First-principles data

The reaction O-H* + HfCp2Me2 → O-Hf(C5H5)Me2* + CpH (HfCp2Me2 = bis(cyclopentadienyl)dimethylhafnium) at a full inhibitor layer of bis(dimethylamino)dimethylsilane (bound by SiMe2(NMe2)2 + H* → SiC4H12N* + C2H7N; 1.7 per nm²), less one molecule per cell, on a-HfO2 (6.7 OH/nm²) (1.19 nm² periodic slab, gas held at 10 Pa) was studied in transition-state theory on r²SCAN+rVV10 (remark: not checked against measurements; from a constrained structure, not a true saddle; includes a rearrangement of the surface; one patch of a glass that a learned potential made; with estimated vibrations), where its log10 of the net turnover frequency in s⁻¹ at 150 °C, neglecting competing reactions equals -12.2, its log10 of the net turnover frequency in s⁻¹ at 250 °C, neglecting competing reactions equals -10.3 and its log10 of the net turnover frequency in s⁻¹ at 350 °C, neglecting competing reactions equals -9.1.

Within ωB97M-V/SMD//B3LYP-D4, the aqueous cleavage of the Si-H bond of Si(AsH2)(SiH3)(OH)-H (a cluster model of silicon with arsenic) by water (in neat water with 3 additional explicit waters, associative route) (remark: this method missed its lab check) is found to have a free energy of activation ΔG_act (25 °C, max. rise from reactants or any prior minimum) of 101.5 kJ mol⁻¹ and a log10 of the Eyring rate constant per bond (s⁻¹) in pure water at 25 °C of -5.0.

a single interstitial Pd atom in a-Ru50Ta50 (initial guess: largest voids, structure relaxed, mean across sites) was studied in PBEsol on r²SCAN geometries (remark: not checked against measurements; a learned potential made the glass), where its heat of solution relative to bulk Pd equals 0.08 eV.

Within r²SCAN+rVV10//rev-vdW-DF2, the dissociation of adsorbed Mo(PF3)4 into adsorbed Mo(PF3)3 and PF3 on the Si-terminated Mo3Si(110) surface (remark: this method puts whole depositions too far uphill) is found to have a reaction energy at infinite separation of the adsorbed species of -1.21 eV.

Within r²SCAN + defect scattering theory, nitrogen in an interstitial position in Al5Mo (R-3c, No. 167) (remark: not checked against measurements) is found to have a direction-averaged residual resistivity per atomic percent in the dilute limit of 21.0 μΩ cm per at.%, an a-axis residual resistivity per atomic percent in the dilute limit of 24.5 μΩ cm per at.% and a c-axis residual resistivity per atomic percent in the dilute limit of 14.0 μΩ cm per at.%.

Li on Zn's site next to Si on Ga's site in InGaZnO4 (P2/m) (with its cations ordered, in its lowest form at each charge) was studied in DD-r²SCAN (remark: the supercell may bias an open shell's anisotropy; not checked against measurements), where its lowest principal value of the force dipole tensor at defect charge q = +1, Fermi level at the top of the valence band (positive when it dilates the crystal) equals -10.6 eV, its intermediate principal component of the defect elastic dipole in charge state +1, Fermi energy at the valence-band maximum, positive for a defect that expands the host equals -4.0 eV and its P1 in the +1 charge state for EF = Ev (elastic dipole principal values ordered P1 ≥ P2 ≥ P3, positive for dilatation of the crystal) equals 5.0 eV.

In on Ge's site in free-standing monolayer GeS (puckered) was studied in HSE06 hybrid DFT (remark: not checked against measurements), where its formation energy when neutral (from solid In and diamond-structure Ge) equals 0.19 eV.

Within r2SCAN meta-GGA, an O atom (bonded to 4 Zn; 3.30 Å from the defect) at an O vacancy (charge +2; the missing O was bonded to 2 In and 2 Zn; nearest metals In at 2.5 Å, Zn at 2.6 Å, Zn at 2.6 Å, Zn at 2.6 Å and In at 2.7 Å) in amorphous In-Ga-Zn oxide (In:Ga:Zn = 5:1:6) (remark: such values missed their lab check; a learned potential made the glass; the sign means little, as η is near 1) is found to have an oxygen-17 quadrupolar coupling C_Q of -2.45 MHz and a quadrupolar asymmetry of 0.96.

F-covered diamond(100) at 19.8 F atoms/nm², starting from the clean (2×1) symmetric-dimer surface (1.01 nm² supercell) was studied in r²SCAN+rVV10 (remark: a rebuilt layer, which a real surface needn't reach; r2SCAN+rVV10's magnetism here may be an artefact; this coverage is unstable against its neighbours, or a lower structure was missed), where its broken back-bond count per simulation cell equals 6.

Within PBEsol on rescaled r²SCAN geometries (VASP), Sn substituting for P at the (110) antiphase boundary in GaP (F-43m, No. 216) (with an in-plane translation away from the ideal structure, q = -1) (remark: not checked against measurements; the reference site may not be converged) is found to have a segregation energy at the site closest to the fault plane (negative = bound) of -0.501 eV.

An oxygen divacancy in hexagonal La2O3 (P-3m1, No. 164) (charge +1, spin 1/2, on the O site with 6 La at a mean 2.73 Å and the O site with 4 La at a mean 2.39 Å, about Cs symmetry, nucleus: La with 6 O at 2.35 to 2.62 Å, 4.02 Å from the atom with the most spin) was studied in r²SCAN on HSE06 geometries, where its N↑ − N↓ in the atom's Voronoi cell equals 0.142 electrons.

Within rev-vdW-DF2 on r²SCAN+rVV10 geometries, the reaction Hf-O + HF → Hf-F + H-O of one molecule with one Hf-O bond in Hf2Si2O5N2 glass (one bond selected for low E_product, r = 1.96 Å, θ(Hf–O–Hf) = 147°, nearest neighbors of attacked Hf: 6 O, of leaving O: 2 Hf) (remark: the same calculation in r2SCAN+rVV10 missed its lab check on reaction energies; a learned potential made the glass; other bonds change too; the search is unsure in glasses with a metal; the molecule splits at another bond first; the attacked bond doesn't fully break) is found to have an energy of the product minus that of the free molecule plus the empty glass of -2.45 eV.

the transition state of the gas-phase reaction SiCl3(CH2CH2CH3) + B(OH)(OSiH3)2 → SiCl2(CH2CH2CH3)(OB(OSiH3)2) + HCl (singlet path; second reactant: a molecular model of boron's hydroxyl; surface modeled: silica) was studied in ωB97X-D3(BJ), where its interatomic distance R(Si-Cl) of the cleaving bond equals 2.53 Å, its Si-Cl Mayer bond order (breaking bond) equals 0.54, its interatomic distance R(H-O) of the cleaving bond equals 1.05 Å, its H-O Mayer bond order (breaking bond) equals 0.64, its bond-forming Si···O distance equals 1.78 Å and its Si–O Mayer bond order (forming bond) equals 0.83.

An O atom (bonded to C and Ti) of intact adsorbed Ti(OMe)4 on bare NiAl(110) (coverage 1.08 per nm²) was studied in PBEsol ΔSCF on r²SCAN+rVV10 geometries (remark: its lab check passed, but had no case like this), where its BE(O 1s) relative to the Fermi edge with single-line experimental calibration equals 531.39 eV.

The reaction GeH4(g) → GeH3* + H* (dissociative adsorption) at neighbouring atoms of two dimers in one row (bare Si and bare Si) on otherwise hydrogen-covered silicon (001)-(2×1) surface (2.36 nm² supercell) was studied in r²SCAN+rVV10 (remark: not checked against measurements), where its E_ads before reaction (negative = bound) equals -0.15 eV and its ΔE_rxn from the separated reactants to the product equals -2.61 eV.

Within r²SCAN+rVV10, atomic Cl adsorbed on Ru(0001), with a full layer of H in fcc hollows (coverage 0.99 per nm²) is found to have a length of the shortest adsorbate-to-surface Cl-Ru bond of 2.51 Å.